r2SCAN predicts that Cu3Au-type Ir$_{3}$V has a scattering efficiency of the most intense Raman band of 0 ×10⁻⁹ per cm per sr and a Raman efficiency (total) of 0 ×10⁻⁹ per cm per sr. r2SCAN gives RhNb (P4/mmm, tetragonal) a scattering efficiency of the most intense Raman band of 0 ×10⁻⁹ per cm per sr and a Raman efficiency (total) of 0 ×10⁻⁹ per cm per sr. r2SCAN predicts that Ga$_{2}$CuNb (P4/mmm, tetragonal) has a scattering efficiency of the most intense Raman band of 0 ×10⁻⁹ per cm per sr and a Raman efficiency (total) of 0 ×10⁻⁹ per cm per sr. r2SCAN gives L12 Pd$_{3}$Y a scattering efficiency of the most intense Raman band of 0 ×10⁻⁹ per cm per sr and a Raman efficiency (total) of 0 ×10⁻⁹ per cm per sr. r²SCAN+rVV10 gives Ba3BiO (Pm-3m) a scattering efficiency of the most intense Raman band of 0 ×10⁻⁹ per cm per sr and a Raman efficiency (total) of 0 ×10⁻⁹ per cm per sr. r2SCAN predicts that Ti3InN (Pm-3m) has a scattering efficiency of the most intense Raman band of 0 ×10⁻⁹ per cm per sr and a Raman efficiency (total) of 0 ×10⁻⁹ per cm per sr. r2SCAN predicts that Ti$_{2}$CN (P4/mmm, tetragonal) has a scattering efficiency of the most intense Raman band of 0 ×10⁻⁹ per cm per sr and a Raman efficiency (total) of 0 ×10⁻⁹ per cm per sr. r2SCAN gives CsCl-type MnV a scattering efficiency of the most intense Raman band of 0 ×10⁻⁹ per cm per sr and a Raman efficiency (total) of 0 ×10⁻⁹ per cm per sr.